First-principles data

## La8In2Bi (C2/m)
DFT (r2SCAN) results
E_form: -0.45 eV atom⁻¹

## Hf3Cu2Zn3 (P-62m)
DFT (r2SCAN) results
E_form: -0.17 eV atom⁻¹

## monoclinic Rb2TlNpSe4 (#10)
r2SCAN+rVV10 results
E_form: -1.25 eV atom⁻¹

## Ni2PdAl3 (P4/mmm)
DFT (r2SCAN) results
E_form: -0.74 eV atom⁻¹

## orthorhombic Nb6ZnIn (#65)
DFT (r2SCAN) results
E_form: -0.04 eV atom⁻¹

## tetragonal YAg4Al8 (#139)
DFT (r2SCAN) results
E_form: -0.16 eV atom⁻¹

## BaSrAuO3 (C2/m)
DFT (r2SCAN) results
E_form: -2.06 eV atom⁻¹

## BaZnIn2Sn (I4mm)
DFT (r2SCAN) results
E_form: -0.48 eV atom⁻¹

## tetragonal Mg2WPd9 (#123)
DFT (r2SCAN) results
E_form: -0.34 eV atom⁻¹

## trigonal Nb3SI3Br4 (#156)
r2SCAN+rVV10 results
E_form: -1.01 eV atom⁻¹

## orthorhombic Tl2CuCl3F (#71)
r2SCAN+U results
E_form: -1.22 eV atom⁻¹

## Eu3MoO6 (R-3)
DFT (r2SCAN) results
E_form: -2.95 eV atom⁻¹

## trigonal SrCaAg2Sb2 (#164)
r2SCAN+rVV10 results
E_form: -0.83 eV atom⁻¹

## tetragonal CeCoIn5 (#123)
DFT (r2SCAN) results
E_form: -0.33 eV atom⁻¹

## tetragonal TiMo2Ga2 (#127)
DFT (r2SCAN) results
E_form: -0.27 eV atom⁻¹

## Rh7Pd (Fm-3m)
DFT (r2SCAN) results
E_form: 0.06 eV atom⁻¹

## hexagonal Sc3FeAl3Sn2 (#189)
DFT (r2SCAN) results
E_form: -0.51 eV atom⁻¹

## hexagonal Y3NiPdCuAl3 (#174)
DFT (r2SCAN) results
E_form: -0.67 eV atom⁻¹

## orthorhombic TmNiSi2 (#63)
DFT (r2SCAN) results
E_form: -0.86 eV atom⁻¹

## tetragonal Nb4BBi2 (#87)
DFT (r2SCAN) results
E_form: -0.28 eV atom⁻¹

## La3Ir3Ga8 (Immm)
DFT (r2SCAN) results
E_form: -0.71 eV atom⁻¹

## Rh(NH3)3Cl3 (P21/m)
r2SCAN+rVV10 results
E_form: -0.67 eV atom⁻¹

## monoclinic Sr4SbI5 (#12)
r2SCAN+rVV10 results
E_form: -1.81 eV atom⁻¹

## K3Zn2IrO6 (C2/m)
DFT (r2SCAN) results
E_form: -1.40 eV atom⁻¹

## triclinic C10H22N4O8 (#1)
r2SCAN+rVV10 results
E_form: -0.56 eV atom⁻¹

## CrCoIr6 (P-6m2)
DFT (r2SCAN) results
E_form: -0.08 eV atom⁻¹

## monoclinic SrMg2Sn4 (#15)
DFT (r2SCAN) results
E_form: -0.28 eV atom⁻¹

## C21H17AsO (P21)
r2SCAN+rVV10 results
E_form: 0.00 eV atom⁻¹

## tetragonal Sr4SCl6 (#137)
r2SCAN+rVV10 results
E_form: -2.80 eV atom⁻¹

## tetragonal VMnCoAl (#99)
DFT (r2SCAN) results
E_form: -0.27 eV atom⁻¹

## Y4MgAg2Zn (R-3m)
DFT (r2SCAN) results
E_form: -0.27 eV atom⁻¹

## LiAgNiF4 (Imma)
r2SCAN+U results
E_form: -2.18 eV atom⁻¹